Calculated properties

[r2SCAN meta-GGA] CaRuCoSi2 (I-4m2), neutral Ca vacancy, 25-atom cell: mean radial displacement of the defect's first coordination shell (positive outward) = -0.005 Å, maximum host-atom displacement Δr_max = 0.027 Å
[r2SCAN meta-GGA] Ti2Ni2Cu2InAl (P-4m2), neutral Ti vacancy (14-fold site), 32-atom cell: mean radial displacement of the defect's first coordination shell (positive outward) = 0.021 Å, maximum host-atom displacement Δr_max = 0.136 Å
[r2SCAN meta-GGA] MgCd₅S₂Te₄ (P1), neutral vacant Te site (site 2 of 4), supercell of 24 atoms: mean radial displacement of the defect's first coordination shell (positive outward) = -0.350 Å, maximum host-atom displacement Δr_max = 0.904 Å
[r2SCAN meta-GGA] Y₈C₃N (R3̄m), neutral antisite N on the C sublattice, supercell of 24 atoms: mean radial displacement of the defect's first coordination shell (positive outward) = -0.013 Å, maximum host-atom displacement Δr_max = 0.019 Å
[r2SCAN meta-GGA] MgCd₂HgTe₄ (Amm2), neutral vacant Mg site, supercell of 32 atoms: mean radial displacement of the defect's first coordination shell (positive outward) = -0.199 Å, maximum host-atom displacement Δr_max = 0.239 Å
[r2SCAN meta-GGA] SrSnSeTe (Pmm2), neutral Sn-on-Sr antisite, 32-atom cell: mean radial displacement of the defect's first coordination shell (positive outward) = -0.055 Å, maximum host-atom displacement Δr_max = 0.066 Å
[r2SCAN meta-GGA] Ca₂PtPd₃Al₄ (P4̄m2), neutral antisite Ca on the Al sublattice (site 3 of 3), supercell of 40 atoms: mean radial displacement of the defect's first coordination shell (positive outward) = 0.194 Å, maximum host-atom displacement Δr_max = 0.640 Å
[r2SCAN meta-GGA] BaLa₂FeS₅ (I4/mcm), neutral vacant La site, supercell of 36 atoms: mean radial displacement of the defect's first coordination shell (positive outward) = 0.122 Å, maximum host-atom displacement Δr_max = 0.227 Å
[r2SCAN meta-GGA] CdZn₂STe₂ (I4̄m2), neutral vacant Te site, supercell of 30 atoms: mean radial displacement of the defect's first coordination shell (positive outward) = -0.194 Å, maximum host-atom displacement Δr_max = 0.829 Å
[r2SCAN meta-GGA] Rh₆PtGa (C2/m), neutral antisite Pt on the Rh sublattice (next to 3 Ga, 1 Pt and 8 Rh), supercell of 32 atoms: mean radial displacement of the defect's first coordination shell (positive outward) = 0.017 Å, maximum host-atom displacement Δr_max = 0.027 Å
[HSE06 hybrid DFT] CdZn₃S₃Se (P3m1), neutral vacant S site (site 3 of 6), supercell of 48 atoms: mean radial displacement of the defect's first coordination shell (positive outward) = -0.209 Å, maximum host-atom displacement Δr_max = 0.851 Å
[r2SCAN+rVV10] HfTiI6 (P-31m), neutral I vacancy, 24-atom cell: mean radial displacement of the defect's first coordination shell (positive outward) = 0.381 Å, maximum host-atom displacement Δr_max = 0.477 Å
[r2SCAN meta-GGA] ZrPtPd₂ (P4/mmm), neutral antisite Pd on the Zr sublattice, supercell of 32 atoms: mean radial displacement of the defect's first coordination shell (positive outward) = 0.006 Å, maximum host-atom displacement Δr_max = 0.021 Å
[r2SCAN meta-GGA] Y₂Sc₃InN₆ (P2/m), neutral antisite Sc on the Y sublattice, supercell of 24 atoms: mean radial displacement of the defect's first coordination shell (positive outward) = -0.063 Å, maximum host-atom displacement Δr_max = 0.070 Å
[r2SCAN meta-GGA] Li₂PdSb (F4̄3m), neutral vacant Sb site, supercell of 32 atoms: mean radial displacement of the defect's first coordination shell (positive outward) = -0.189 Å, maximum host-atom displacement Δr_max = 0.558 Å
[r2SCAN meta-GGA] MgZn3S2Se2 (P3m1), neutral Se-on-S antisite (site 2 of 4), 64-atom cell: mean radial displacement of the defect's first coordination shell (positive outward) = 0.079 Å, maximum host-atom displacement Δr_max = 0.098 Å
[r2SCAN meta-GGA] Sr₃Cu₂Sn₇ (P2/m), neutral vacant Cu site, supercell of 24 atoms: mean radial displacement of the defect's first coordination shell (positive outward) = -0.130 Å, maximum host-atom displacement Δr_max = 0.286 Å
[DFT (PBEsol)] Mn2Al5 (R-3m), neutral Mn vacancy, 28-atom cell: mean radial displacement of the defect's first coordination shell (positive outward) = -0.029 Å, maximum host-atom displacement Δr_max = 0.339 Å
[r2SCAN meta-GGA] Ta₁₄WMo (P4/mmm), neutral antisite W on the Ta sublattice (site 4 of 5), supercell of 32 atoms: mean radial displacement of the defect's first coordination shell (positive outward) = -0.041 Å, maximum host-atom displacement Δr_max = 0.042 Å
[r2SCAN+rVV10] CoI₃ (C2/m), neutral vacant I site (site 1 of 2), supercell of 32 atoms: mean radial displacement of the defect's first coordination shell (positive outward) = 0.233 Å, maximum host-atom displacement Δr_max = 0.244 Å
[r2SCAN meta-GGA] LiScNiSi (F4̄3m), neutral antisite Li on the Sc sublattice, supercell of 32 atoms: mean radial displacement of the defect's first coordination shell (positive outward) = -0.124 Å, maximum host-atom displacement Δr_max = 0.266 Å
[r2SCAN meta-GGA] VCoPtPd (I4̄m2), neutral vacant Co site, supercell of 32 atoms (remark: doubtful): mean radial displacement of the defect's first coordination shell (positive outward) = -0.006 Å, maximum host-atom displacement Δr_max = 0.022 Å
[r2SCAN meta-GGA] Ni₅Sn (R32), neutral antisite Sn on the Ni sublattice (next to 10 Ni and 2 Sn), supercell of 24 atoms: mean radial displacement of the defect's first coordination shell (positive outward) = 0.064 Å, maximum host-atom displacement Δr_max = 0.202 Å
[r2SCAN meta-GGA] LaPt (Cmcm), neutral antisite La on the Pt sublattice, supercell of 24 atoms: mean radial displacement of the defect's first coordination shell (positive outward) = 0.115 Å, maximum host-atom displacement Δr_max = 0.278 Å